DFT results

formula  system  theory  remark  result
melt-quenched amorphous InGaZnO4 (quench rate 3 K/ps)  O atom (neighbours Ga at 1.85 Å (which has 4 O), In at 2.06 Å (5 O), In at 2.26 Å (5 O); 3.21 Å from the defect) at an O vacancy (charge 0; the missing O was bonded to 3 In and 1 Zn; nearest metals Zn at 1.7 Å, In at 1.8 Å, In at 2.6 Å, In at 3.1 Å and In at 3.3 Å)  HSE06 on r²SCAN geometries  such values missed their lab check; a learned potential made the glass  oxygen-17 quadrupolar coupling C_Q 5.31 MHz; quadrupole asymmetry parameter η 0.32
a-In–Ga–Zn–O with cation ratio In:Ga:Zn = 5:1:3  O atom (bonded to 3 In and 1 Zn; 3.84 Å from the defect) at interstitial H (charge -1; as a hydroxyl; nearest metals Zn at 2.6 Å, In at 2.8 Å, In at 2.9 Å, In at 3.1 Å and In at 3.1 Å)  LAK on r²SCAN geometries  such values missed their lab check; a learned potential made the glass; metals trap two of the electrons, and in HSE06 such forms are almost never as stable as charge +1; includes a lasting rearrangement of the glass  oxygen-17 quadrupolar coupling C_Q 2.94 MHz
a-In–Ga–Zn–O with cation ratio In:Ga:Zn = 1:1:2  O atom (bonded to 1 In, 1 Ga and 1 Zn; 3.18 Å from the defect) at interstitial H (charge -1; as a hydroxyl; nearest metals Ga at 2.5 Å, Zn at 2.8 Å, In at 2.9 Å, Ga at 3.0 Å and Zn at 3.3 Å)  r2SCAN  such values missed their lab check; a learned potential made the glass; metals trap two of the electrons, and in HSE06 such forms are almost never as stable as charge +1; includes a lasting rearrangement of the glass  oxygen-17 quadrupolar coupling C_Q 3.98 MHz; quadrupole asymmetry parameter η 0.80
amorphous In-Ga-Zn oxide (In:Ga:Zn = 1:1:4)  O atom (bonded to 2 In and 2 Zn at 1.95 to 2.22 Å), defect-free, quenched sample 3  HSE06 on r²SCAN geometries  such values missed their lab check; a learned potential made the glass  oxygen-17 quadrupolar coupling C_Q -2.07 MHz
a-In–Ga–Zn–O with cation ratio In:Ga:Zn = 1:3:6  O atom (bonded to 1 In, 1 Ga and 2 Zn; 2.89 Å from the defect) at an O vacancy holding two H (charge +2; as one H on metal and a hydroxyl; the missing O was bonded to 1 Ga and 3 Zn; nearest metals Ga at 1.8 Å, Zn at 2.1 Å, Zn at 2.3 Å, Zn at 2.8 Å and Zn at 3.3 Å)  LAK on r²SCAN geometries  such values missed their lab check; a learned potential made the glass; the structure isn't a minimum in HSE06  oxygen-17 quadrupolar coupling C_Q 2.77 MHz
amorphous In-Zn-O with In:Zn = 1:3  O atom (bonded to 4 Zn; 3.62 Å from the defect) at interstitial H (charge +1; as a hydroxyl; nearest metals Zn at 2.4 Å, Zn at 2.5 Å, Zn at 2.5 Å, Zn at 2.5 Å and In at 2.6 Å)  LAK on r²SCAN geometries  such values missed their lab check; a learned potential made the glass  oxygen-17 quadrupolar coupling C_Q 2.96 MHz
a-In–Ga–Zn–O with cation ratio In:Ga:Zn = 1:3:2  O atom (of a hydroxyl; neighbours Zn at 1.99 Å (which has 5 O), Zn at 2.01 Å (4 O); H at 0.969 Å; 0.97 Å from the defect) at interstitial H (charge -1; as a hydroxyl; nearest metals Zn at 2.4 Å, Zn at 2.5 Å, Zn at 2.8 Å, In at 2.9 Å and Ga at 2.9 Å)  HSE06 on r²SCAN geometries  such values missed their lab check; a learned potential made the glass; metals trap two of the electrons, and in HSE06 such forms are almost never as stable as charge +1  oxygen-17 quadrupolar coupling C_Q -6.48 MHz; quadrupole asymmetry parameter η 0.32
amorphous In-Ga-Zn oxide (In:Ga:Zn = 2:1:1)  O atom (bonded to 2 In, 1 Ga and 1 Zn at 1.85 to 2.46 Å), defect-free, quenched sample 6  HSE06 on r²SCAN geometries  such values missed their lab check; a learned potential made the glass  oxygen-17 quadrupolar coupling C_Q -2.12 MHz
a-In–Ga–Zn–O with cation ratio In:Ga:Zn = 4:2:3  O atom (bonded to 1 In, 1 Ga and 1 Zn; 3.57 Å from the defect) at an O vacancy (charge +2; the missing O was bonded to 1 In, 1 Ga and 1 Zn; nearest metals Zn at 2.2 Å, In at 2.2 Å, Ga at 2.3 Å, Zn at 3.3 Å and In at 3.4 Å)  LAK on r²SCAN geometries  such values missed their lab check; a learned potential made the glass  oxygen-17 quadrupolar coupling C_Q 2.53 MHz